Simulation summary

Ru(0001), with a quarter layer of O in hcp hollows (2×2), N atom (bonded to 2 C and Si, and to Ru of the surface; one of 2 alike) of intact adsorbed SiH2(NMe2)2, coverage 0.99 per nm²; r2SCAN ΔSCF on r2SCAN+rVV10 geometries (remark: not checked against measurements; at best metastable, as a reacted form is lower; a bond of the surface opens); core-level N 1s binding-energy shift (relative to N bonded to 2 C and Si in gaseous SiH2(NMe2)2, after adding the adsorbate-free surface's work function) -0.77 eV; initial-state part of the N 1s shift (relative to N bonded to 2 C and Si in gaseous SiH2(NMe2)2, after adding the adsorbate-free surface's work function) 2.04 eV; final-state (screening) part of the N 1s shift (relative to N bonded to 2 C and Si in gaseous SiH2(NMe2)2, after adding the adsorbate-free surface's work function) -2.81 eV
W(110), with half a layer of O in threefold hollows (2×1), surface O atom (bonded to 3 W, and to Mo of the adsorbate; 0.1 Å above the adsorbate-free surface's top heavy atom) beside reacted Mo(CO)6 (split into C5MoO5 (on O) and CO (on W)), coverage 0.88 per nm²; r2SCAN on r2SCAN+rVV10 geometries (remark: other products may be lower); ground-state QTAIM charge of O -1.20 e; q_Bader(O) with the core hole (hole charge included) -0.81 e
HCl-modified H-Si(111) (originally one H on each top Si, 5.2 HCl/nm² added), recoil ejection of SiCl3 from the surface, kick along the outward normal to the group SiCl3 as a whole, which has 1 Si-Si bond to the surface and whose Si lies 1.72 Å below the highest atom, 1.15 nm² cell at 0 K, one trajectory after a recoil of 6.102 eV, the departing fragment being the kicked atoms with any ligands that hung on them, less any that have broken away; r2SCAN molecular dynamics; sphere-integrated spin magnetization of the escaping fragment at 18.39 fs 0.00 μ_B; sphere-integrated spin magnetization of the escaping fragment at 35.99 fs 0.00 μ_B; sphere-integrated spin magnetization of the escaping fragment at 55.79 fs 0.00 μ_B; sphere-integrated spin magnetization of the escaping fragment at 77.79 fs 0.00 μ_B; sphere-integrated spin magnetization of the escaping fragment at 104.19 fs 0.00 μ_B; sphere-integrated spin magnetization of the escaping fragment at 137.19 fs 0.00 μ_B
CoCl2* → CoCl* + Cl* on Al-precovered Al/Co-terminated CoAl(110) (14.3 Al/nm²), 0.91 nm² cell; rev-vdW-DF2 (remark: this method missed its lab check on clean surfaces' barriers; the surface itself rearranges; an adsorbed state may be short-lived); reverse reaction barrier with respect to separately adsorbed products 0.31 eV
an O vacancy with added F near the interface of GeO2 on Ge(001), 0.4 Å into the amorphous GeO2 from interface 1; HSE06 hybrid DFT (remark: one site in one model; a metastable level; this method missed its lab check); thermodynamic charge-state transition energy (+1/0) from the top of the germanium valence band 0.58 eV; thermodynamic charge-state transition energy (0/-1) from the top of the germanium valence band 0.50 eV
amorphous gallium zinc oxide with an atomic Ga:Zn ratio of 2:1, Zn atom (bonded to 4 O at 1.90 to 1.97 Å), defect-free, quenched sample 8; HSE06 on r2SCAN geometries (remark: such values missed their lab check; a learned potential made the glass); ⁶⁷Zn quadrupole coupling constant (C_Q) 19.3 MHz
reaction HfCpCl3(g) + Si2H6(g) → HfSi(s) + cyclo[CH(SiH3)CHCHCHCH](g) + 3 HCl(g); rev-vdW-DF2 (remark: this method missed its lab check, putting depositions too far uphill); ΔE_elec of reaction 3.62 eV; free energy change of the reaction at 200 °C, 1 bar of each gas 2.45 eV; free energy change of the reaction at 300 °C, 1 bar of each gas 2.22 eV; free energy change of the reaction at 400 °C, 1 bar of each gas 1.99 eV
orthorhombic (Pca2_1) HfO2(001) ferroelectric capacitor with W(110) electrodes at zero bias, 8 cation planes thick, bcc W strained to fit the film, abrupt single-domain model, polarization counted from cubic fluorite, with 1/2 H added for each outermost cation at its top interface, polarized away from the top interface, at the interface that the polarization points away from; r2SCAN+rVV10 (remark: not checked against measurements); areal density of contacts between hydrogen in the film and tungsten in the electrode 6.4 per nm²; minimum distance between H in the film and W in the electrode 1.80 Å; average H(film)–W(electrode) contact distance 1.88 Å; areal density of contacts between oxygen in the film and tungsten in the electrode 17.8 per nm²; minimum distance between O in the film and W in the electrode 2.06 Å; average O(film)–W(electrode) contact distance 2.18 Å
wurtzite GaN co-doped with Ca (4.17% of cation sites) and Sn (4.17% of cation sites), stress-free, one quasi-random Ga44Ca2Sn2N48 cell; DFT (PBEsol) (remark: not checked against measurements); piezoelectric coupling coefficient kt^2 2.0 %
one Pt atom adsorbed on the Au(111) slab with an applied equibiaxial tensile strain of 3%; DFT (PBEsol) (remark: not checked against measurements); adatom migration barrier for hopping in the most favorable direction 0.226 eV; Ea for exchange with a surface atom 0.591 eV
Rh (Fm-3m), tungsten impurity atom on the (111) facet, unreconstructed, with the B step (close-packed, with a triangular microfacet), on the vicinal (332) surface with terraces 12.3 Å wide, one W per 8.0 Å of step, with W as an adatom on the terrace, in an hcp hollow; DFT (PBEsol); height h above the ideal (unrelaxed) terrace 1.62 Å; nearest W–Rh separation 2.29 Å
ZrSiO4 (I41/amd), vacancy of O next to a vacancy of O, charge +1, spin 1/2, about C2v symmetry, nucleus: O with 1 Si at 1.65 Å and 2 Zr at 2.12 to 2.25 Å, 3.85 Å from the atom with the most spin, mean of 2 alike; HSE06 hybrid DFT; oxygen-17 hyperfine interaction tensor eigenvalue closest to zero 0.31 MHz; oxygen-17 hyperfine interaction tensor eigenvalue with the middle absolute value 0.84 MHz; ¹⁷O HFC principal value Aii (greatest in magnitude) -3.62 MHz; A_iso^core(¹⁷O) 0.18 MHz
reaction CoCp(CO)2* → Co(cyclo[CCHCHCHCH])(CO)2* + H* on Co/Si-terminated CoSi(100) precovered with 20.5 Co per nm², 1.56 nm² cell; harmonic transition-state theory on rev-vdW-DF2 (remark: this method missed its lab check on clean surfaces' barriers; a pose with a barely broken bond is lower; an adsorbate's ring lies on the surface, and has nearly left its metal; an adsorbed state may be short-lived; it may split as it lands; may be too fast, as any rise to the separated fragments isn't counted); log10(kf/s⁻¹) at 200 °C 8.0; log10(kf/s⁻¹) at 300 °C 8.7; log10(kf/s⁻¹) at 400 °C 9.3
MgO, substitutional manganese impurity at the magnesium site, charge +1, spin 2, about D4h symmetry, nucleus: Mn with 6 O at 1.98 to 2.17 Å, part of the defect and with the most spin; DD-PBE0 on HSE06 geometries (remark: not checked against measurements); nuclear quadrupole coupling constant of ⁵⁵Mn -61.5 MHz
bulk zinc blende (F-43m) ZnO; r2SCAN+rVV10 (remark: not checked against measurements); volume per cation 23.48 Å³; energy relative to bulk wurtzite (P63mc) 17.1 meV per cation
wurtzite AlN (P63mc), Ca on Al's site next to Ga on Al's site, charge +1, spin 1, about C1 symmetry, nucleus: Al with 4 N at 1.86 to 1.91 Å, 5.27 Å from the atom with the most spin; r2SCAN on HSE06 geometries; ²⁷Al CQ 5.82 MHz; Voronoi spin population of the atom -0.005 electrons